Computed values

| crystal | space group | case | functional | remark | result |
|---|---|---|---|---|---|
| glassy InGaZnO4 | - | In atom (bonded to 5 O; 3.91 Å from the defect) at interstitial H (charge -1; as a hydroxyl; nearest metals Zn at 2.2 Å, Ga at 2.2 Å, Ga at 2.6 Å, Zn at 2.8 Å and In at 3.1 Å) | LAK on r2SCAN geometries | such values missed their lab check, which had only other elements; a learned potential made the glass; metals trap two of the electrons, and in HSE06 such forms are almost never as stable as charge +1; includes a lasting rearrangement of the glass | ¹¹⁵In nuclear quadrupole coupling constant (C_Q) -193 MHz |
| InF3(01-12) | - | ligand transfer F* + SiCl2(CH3)2 → Cl* + SiFCl(CH3)2, which hands Cl to a top In atom (originally bonded to 6 F), 1.17 nm² cell | r2SCAN+rVV10 | - | transition-state Bader charge of the reacting F atom -0.86 e; transition-state Bader charge of the reacting Si atom 2.96 e; transition-state Bader charge of the reacting Cl atom -0.61 e |
| electron-induced loss of a singly charged iodine cation from gas-phase CCl2BrI leaving neutral CCl2Br and 2 free electrons | - | - | CCSD(T)//ωB97X-D3(BJ) | - | thermochemical onset at 0 K 11.89 eV |
| amorphous In-Zn-O with In:Zn = 1:1 | - | O atom (bonded to 3 In and 1 Zn; 3.81 Å from the defect) at an O vacancy (charge +2; the missing O was bonded to 3 In and 1 Zn; nearest metals Zn at 2.1 Å, In at 2.2 Å, In at 2.5 Å, In at 2.7 Å and Zn at 3.4 Å) | r2SCAN | such values missed their lab check; a learned potential made the glass | ¹⁷O quadrupolar coupling constant C_Q -2.00 MHz; electric field gradient asymmetry parameter 0.41 |
| aqueous-phase Si–N bond breaking by HF in silicon nitride modeled by the Si(NH2)(OH)2-N(SiH3)2 cluster | - | 3 extra explicit H2O, [etchant] = 1 M, associative pathway | r2SCAN-D4/SMD//B3LYP-D4 | this method missed its lab check; probably overstates the barrier, as another protonated group would leave first; a lower path may exist; ωB97M-V's Si-N barriers are far below those from measured etch rates | ΔG‡(25 °C, largest rise from reactants or any earlier minimum) 60.9 kJ/mol; log10 k (Eyring, per bond, k in s⁻¹, 25 °C, 1 M etchant) 2.1 |
| polar Pca2₁ phase of Hf0.75Zr0.25O2 with 6.25 cat.% Sr and compensating vacancies on 3.12% of O sites | - | relaxed lattice parameters and positions (zero stress), one Hf23Zr7Sr2O62 SQS, no configurational averaging | r2SCAN | - | mean static k value at fixed strain 22.8; ε_11^S (static, a = long axis) 20.8; b-axis static k value at fixed strain 23.2; ε_33^S (static, polar axis c) 24.3 |
| Al/Ta co-doped tetragonal ZrO2 (P42/nmc) with 6.25% Al and 6.25% Ta on the cation sites | - | coherent with the (001) plane of the polar phase at -2% biaxial strain, in its own most stable orientation, one SQS supercell (Zr28Al2Ta2O64) | HSE06 on r2SCAN+rVV10 geometries | not checked against measurements; the tetragonal cell is distorted, and is tetragonal only on average | computed bandgap (counting any defect levels) 5.3 eV |
| [YF(H2O)7]²⁺ complex in water | - | snub disphenoid, spin singlet | B3LYP-D4/C-PCM with no outer waters | - | bond distance R(Y–F) 2.106 Å; shortest Y–OH2 bond length 2.406 Å; greatest yttrium–oxygen bond length to an aqua ligand 2.467 Å |
| bare rutile SnO2(110) | - | ordered monolayer of the thiol C18H38S (R-SH → RS* + H*, R = octadecyl, H* on a surface anion), surface density 3.11 molecules per nm², 2 in each cell | optB88-vdW on rev-vdW-DF2 geometries | not checked against measurements; sensitive to the slab's thickness | grafting energy per molecule from the vapour onto the ungrafted surface (favourable when negative) -3.93 eV |
| TiSi(210) slab (bulk axes b < c < a) with a layer of I adatoms on its Si-terminated surface | - | 0.97 nm² surface supercell | RPBE//rev-vdW-DF2 | not checked against measurements; lies above a mixture of thinner and denser layers in rev-vdW-DF2 | E_form per adsorbate (mean, 2.1 nm⁻², I2(g) reference) -1.09 eV |
| surface reaction RhH(PF3)4(ads) + H(ads) → Rh(PF3)4(ads) + H2(ads) on the Si-terminated (011) surface of MnP-type RhSi (lattice parameters b < a < c) | - | - | harmonic transition-state theory on r2SCAN+rVV10//rev-vdW-DF2 | the same calculation in rev-vdW-DF2 missed its lab check on barriers | log10 of the forward reaction rate per site in s⁻¹ at unit coverages and 200 °C 7.6; log10 of the forward reaction rate per site in s⁻¹ at unit coverages and 300 °C 8.4; log10 of the forward reaction rate per site in s⁻¹ at unit coverages and 400 °C 8.9; lg(k_rev/s⁻¹) at 300 °C, site-normalised, unit coverages 2.9 |
| wurtzite ZnO | #186 | substitutional vanadium on the Zn site, charge +2, spin 1/2, about Cs symmetry, nucleus: Zn with 4 O at 1.93 to 2.09 Å, 3.31 Å from the atom with the most spin, mean of 2 alike | r2SCAN on HSE06 geometries | the isotropic part lacks core polarization | a_iso(⁶⁷Zn) 7.24 MHz; Zn-67 anisotropic HFCC A_dip (A∥ = A_iso + 2A_dip) 0.39 MHz |